First-principles data

Crystal	Space group	Case	Method	Remark	Result
Pd2Si	P-62m	silicon self-interstitial (Si_i)	DFT-r2SCAN	not checked against measurements; the vibrations may not be converged with the k-points; a lower path may exist; the crystal distorts easily, so it may depend on the cell; may be far off, as the crystal is nearly unstable; an unusually large prefactor, for which the harmonic approximation is untested	Vineyard attempt frequency (in the basal plane) 84000 THz
Si atom adsorbed on the Si termination of CsCl-type OsSi(111)	-	most stable termination, unreconstructed	DFT-r2SCAN	not checked against measurements; this ideal face wouldn't be stable in equilibrium; uses lower magnetic states in which it wasn't relaxed	Vineyard attempt frequency 5.7 THz; magnitude of the saddle's imaginary frequency 1.2 THz
the Si vacancy on Pt-terminated I4/mmm Pt2Si(101)	-	ideal cut, lowest-energy termination	DFT-r2SCAN	not checked against measurements; a lower path may exist; this ideal face wouldn't be stable in equilibrium	Vineyard attempt frequency (along [010]) 55 THz; magnitude of the saddle's imaginary frequency (along [010]) 3.5 THz
Si adatom on Si-terminated fluorite NiSi2(111)	-	most stable termination, unreconstructed	DFT-r2SCAN	not checked against measurements; this ideal face wouldn't be stable in equilibrium	Vineyard attempt frequency 43 THz; magnitude of the saddle's imaginary frequency 3.4 THz